With DFT-PBEsol, we obtain for Hf2LaNbO8 (space group No. 82) an average volume per atom of 12 A^3/atom.